Crystal	Case	Theory	Lowest zone-centre optic mode frequency (negative when imaginary) [cm⁻¹]
1T-tantalum(IV) selenide	-2% uniaxial strain along [1-100]	HSE06+D3(BJ)	165.4